Computed values

| Crystal | System | Method | Remark | Result |
|---|---|---|---|---|
| decomposition of surface-bound CH2CH(CH2)O to surface-bound CH2CHCH2 and oxygen adatom on Ir(111) | - | harmonic transition-state theory on optB88-vdW//rev-vdW-DF2 | the same calculation in rev-vdW-DF2 missed its lab check on barriers | log10 of the forward rate constant in s⁻¹ at 200 °C 2.0; log10 of the forward rate constant in s⁻¹ at 300 °C 4.0; log10 of the forward rate constant in s⁻¹ at 400 °C 5.5; log10 of the reverse reaction rate per site in s⁻¹ at unit coverages and 300 °C -0.4 |
| decomposition of surface-bound Al(CH3)2Cl to surface-bound Al(CH3)2 and chlorine adatom on Mo(111) | - | harmonic transition-state theory on optB88-vdW//rev-vdW-DF2 | the same calculation in rev-vdW-DF2 missed its lab check on barriers | log10 of the forward rate constant in s⁻¹ at 200 °C 9.3; log10 of the forward rate constant in s⁻¹ at 300 °C 9.8; log10 of the forward rate constant in s⁻¹ at 400 °C 10.2; log10 of the reverse reaction rate per site in s⁻¹ at unit coverages and 300 °C 8.8; log10 of the probability of reaction per surface impingement from the gas at 300 °C 0.0 |
| the reaction SiHBr* → SiBr* + H* on Si-terminated C54-TiSi2(111) | - | harmonic transition-state theory on optB88-vdW//rev-vdW-DF2 | the same calculation in rev-vdW-DF2 missed its lab check on barriers | log10 of the forward rate constant in s⁻¹ at 200 °C 7.0; log10 of the forward rate constant in s⁻¹ at 300 °C 8.1; log10 of the forward rate constant in s⁻¹ at 400 °C 8.8; log10 of the reverse reaction rate per site in s⁻¹ at unit coverages and 300 °C 9.3 |
| SiCl3CH3(ads) → CH3(ads) + SiCl3(ads) on RhSi(011) with Si termination, MnP structure type, axes b < a < c | - | harmonic transition-state theory on r²SCAN+rVV10//rev-vdW-DF2 | the same calculation in rev-vdW-DF2 missed its lab check on barriers; a structure isn't fully relaxed | log10 of the forward rate constant in s⁻¹ at 200 °C -7.6; log10 of the forward rate constant in s⁻¹ at 300 °C -3.9; log10 of the forward rate constant in s⁻¹ at 400 °C -1.4; log10 of the reverse reaction rate per site in s⁻¹ at unit coverages and 300 °C -12.7; log10 of the probability of reaction per surface impingement from the gas at 300 °C -15.7 |
| reaction AlH(N(CH3)2)2* → AlH(N(CH3)2)* + N(CH3)2* on Al-terminated Al3Ta(110) | - | harmonic transition-state theory on rev-vdW-DF2 | this method missed its lab check on barriers | log10 of the forward rate constant in s⁻¹ at 200 °C 2.2; log10 of the forward rate constant in s⁻¹ at 300 °C 4.2; log10 of the forward rate constant in s⁻¹ at 400 °C 5.5; log10 of the reverse reaction rate per site in s⁻¹ at unit coverages and 300 °C 7.5; log10 of the probability of reaction per surface impingement from the gas at 300 °C 0.0 |
| reaction Ti(CH3CH(CH3)O)3(NH)* → Ti(CH3CH(CH3)O)3* + NH* on N/Ti-terminated TiN(100) | - | harmonic transition-state theory on RPBE//rev-vdW-DF2 | - | log10 of the forward rate constant in s⁻¹ at 200 °C -8.1; log10 of the forward rate constant in s⁻¹ at 300 °C -4.4; log10 of the forward rate constant in s⁻¹ at 400 °C -1.8; log10 of the reverse reaction rate per site in s⁻¹ at unit coverages and 300 °C 2.3 |
| the reaction Rh(acac)2* → Rh(acac)* + acac* on Al/Rh-terminated RhAl(110) | acac: acetylacetonate | harmonic transition-state theory on rev-vdW-DF2 | this method missed its lab check on barriers; the barrier may be far too high, as the path may not begin at the reactant's lowest pose | log10 of the forward rate constant in s⁻¹ at 200 °C 3.6; log10 of the forward rate constant in s⁻¹ at 300 °C 5.7; log10 of the forward rate constant in s⁻¹ at 400 °C 7.1; log10 of the reverse reaction rate per site in s⁻¹ at unit coverages and 300 °C 0.8 |
| reaction Ru(CH3C(CH)C(CH2)CH3)* → Ru* + CH3C(CH)C(CH2)CH3* on Ru/Si-terminated CsCl-type RuSi(110) | - | harmonic transition-state theory on optB88-vdW//rev-vdW-DF2 | the same calculation in rev-vdW-DF2 missed its lab check on barriers; a much lower path may exist; an earlier saddle may be higher; only an estimate, as no saddle converged | log10 of the forward rate constant in s⁻¹ at 200 °C -4.5; log10 of the forward rate constant in s⁻¹ at 300 °C -1.6; log10 of the forward rate constant in s⁻¹ at 400 °C 0.5; log10 of the reverse reaction rate per site in s⁻¹ at unit coverages and 300 °C 7.6 |
| decomposition of surface-bound SiH(CH3)2 to surface-bound Si(CH3)2 and hydrogen adatom on W(110) | - | harmonic transition-state theory on r²SCAN+rVV10//rev-vdW-DF2 | the same calculation in rev-vdW-DF2 missed its lab check on barriers | log10 of the forward rate constant in s⁻¹ at 200 °C 12.3; log10 of the forward rate constant in s⁻¹ at 300 °C 12.5; log10 of the forward rate constant in s⁻¹ at 400 °C 12.6; log10 of the reverse reaction rate per site in s⁻¹ at unit coverages and 300 °C 9.8 |
| breakdown of CCHCHCCHC already adsorbed on ruthenium (0001) into CCHCHC* and CHC* | - | harmonic transition-state theory on rev-vdW-DF2 | this method missed its lab check on barriers | log10 of the forward rate constant in s⁻¹ at 200 °C 2.3; log10 of the forward rate constant in s⁻¹ at 300 °C 4.3; log10 of the forward rate constant in s⁻¹ at 400 °C 5.7; log10 of the reverse reaction rate per site in s⁻¹ at unit coverages and 300 °C 3.0 |
| decomposition of surface-bound BH2Cl to surface-bound BHCl and hydrogen adatom on Cu(111) | - | harmonic transition-state theory on rev-vdW-DF2 | this method missed its lab check on barriers | log10 of the forward rate constant in s⁻¹ at 200 °C 8.2; log10 of the forward rate constant in s⁻¹ at 300 °C 9.1; log10 of the forward rate constant in s⁻¹ at 400 °C 9.7; log10 of the reverse reaction rate per site in s⁻¹ at unit coverages and 300 °C 11.0; log10 of the probability of reaction per surface impingement from the gas at 300 °C 0.0 |
| the reaction CH3Br* → CH3* + Br* on Al/Sc-terminated Al3Sc(111) | - | harmonic transition-state theory on rev-vdW-DF2 | this method missed its lab check on barriers | log10 of the forward rate constant in s⁻¹ at 200 °C 9.8; log10 of the forward rate constant in s⁻¹ at 300 °C 10.5; log10 of the forward rate constant in s⁻¹ at 400 °C 11.1; log10 of the reverse reaction rate per site in s⁻¹ at unit coverages and 300 °C -3.8; log10 of the probability of reaction per surface impingement from the gas at 300 °C 0.0 |
| SiCl4* → SiCl3* + Cl* on the Si-terminated Mo5Si3(110) surface | - | harmonic transition-state theory on rev-vdW-DF2 | this method missed its lab check on barriers | log10 of the forward rate constant in s⁻¹ at 200 °C 6.7; log10 of the forward rate constant in s⁻¹ at 300 °C 7.7; log10 of the forward rate constant in s⁻¹ at 400 °C 8.4; log10 of the reverse reaction rate per site in s⁻¹ at unit coverages and 300 °C -5.8; log10 of the probability of reaction per surface impingement from the gas at 300 °C -4.9 |
| reaction Rh(acac)(CO)2* + O* → Rh(CH3C(O)CHC(CH2)O)(CO)2* + OH* on Rh(211) | acac: acetylacetonate | harmonic transition-state theory on RPBE//rev-vdW-DF2 | - | 200 °C forward rate constant per site at unit coverages, log10(k/s⁻¹) -3.3; 300 °C forward rate constant per site at unit coverages, log10(k/s⁻¹) -0.6; 400 °C forward rate constant per site at unit coverages, log10(k/s⁻¹) 1.3; log10 of the reverse reaction rate per site in s⁻¹ at unit coverages and 300 °C -0.9 |
| breakdown of CH3N(CH)N already adsorbed on platinum (111) into CH3NN* and CH* | - | harmonic transition-state theory on r²SCAN+rVV10//rev-vdW-DF2 | the same calculation in rev-vdW-DF2 missed its lab check on barriers | log10 of the forward rate constant in s⁻¹ at 200 °C 6.0; log10 of the forward rate constant in s⁻¹ at 300 °C 7.4; log10 of the forward rate constant in s⁻¹ at 400 °C 8.4; log10 of the reverse reaction rate per site in s⁻¹ at unit coverages and 300 °C -1.7 |
| dissociation of adsorbed cyclo[CH2CH2CH2CH2CH2] into cyclo[CH2CH2CH2CH2CH]* and H* on Ni(111) | - | harmonic transition-state theory on RPBE//rev-vdW-DF2 | the reactant is unbound in this method, so this means little | log10 of the forward rate constant in s⁻¹ at 200 °C 2.5; log10 of the forward rate constant in s⁻¹ at 300 °C 4.2; log10 of the forward rate constant in s⁻¹ at 400 °C 5.4 |